crystal, space group, case, method, remark, DOS within ~0.2 eV of EF [states/eV per atom]
intermetallic WRu, "R-3m, no. 166", "(11-20) surface plane, 6.9 Å thin film", PBEsol, doubtful, 1.017